r²SCAN+rVV10 gives a slab model of the orthorhombic Pca21 ZrO2 (111) surface (free-standing, 5 cation layers) (polar axis c, with 6 H2O taken up on each face per 46 Å² cell) (remark: not checked against measurements) a percentage change from bulk in the separation of cation layers 1 and 2 (labelled from the positively polarised face) of 0.9 %, a percentage change from bulk in the separation of cation layers 2 and 3 (labelled from the positively polarised face) of 0.7 %, a percentage change from bulk in the separation of cation layers 3 and 4 (labelled from the positively polarised face) of 0.6 % and a percentage change from bulk in the separation of cation layers 4 and 5 (labelled from the positively polarised face) of 0.3 %.
r²SCAN+rVV10 predicts that an unsupported 10-cation-layer HfO2 (011) slab cleaved from the monoclinic P21/c phase (bare) (remark: this method missed its lab check) has a cation layer 1–2 spacing change vs. bulk (layer 1 at surface, avg. of both sides) of -17.6 %, a cation layer 2–3 spacing change vs. bulk (layer 1 at surface, avg. of both sides) of 6.1 %, a cation layer 3–4 spacing change vs. bulk (layer 1 at surface, avg. of both sides) of -2.8 %, a cation layer 4–5 spacing change vs. bulk (layer 1 at surface, avg. of both sides) of 1.0 % and a cation layer 5–6 spacing change vs. bulk (layer 1 at surface, avg. of both sides) of -1.0 %.
r²SCAN+rVV10 predicts that a free-standing (001) film of 8 cation layers cut from polar orthorhombic (Pca21) Hf0.5Zr0.5O2 (polar axis c, Hf and Zr in alternate planes, in-plane lattice relaxed, with areas as cut, bare, faces named by its polarization as cut) (remark: this method missed its lab check; the film left that phase as it relaxed, and what it became depends on the search) has a percentage change from bulk in the separation of cation layers 1 and 2 (labelled from the positively polarised face) of -3.8 %, a percentage change from bulk in the separation of cation layers 2 and 3 (labelled from the positively polarised face) of 12.6 %, a percentage change from bulk in the separation of cation layers 3 and 4 (labelled from the positively polarised face) of -4.5 %, a percentage change from bulk in the separation of cation layers 4 and 5 (labelled from the positively polarised face) of 12.2 %, a percentage change from bulk in the separation of cation layers 5 and 6 (labelled from the positively polarised face) of -4.5 % and a percentage change from bulk in the separation of cation layers 6 and 7 (labelled from the positively polarised face) of 12.6 %.